{"formula": "La2YAl3O9", "sg": "P4/mmm", "xc": "MACE-MPA-0 (machine-learned potential)", "polycrystalline shear modulus in the Voigt-Reuss-Hill approximation [GPa]": 123.6, "Young's modulus (Voigt–Reuss–Hill average) [GPa]": 306.4, "stiffness matrix element C11 [GPa]": 333.4, "stiffness matrix element C12 [GPa]": 129.5, "stiffness matrix element C13 [GPa]": 126.0, "stiffness matrix element C33 [GPa]": 336.7}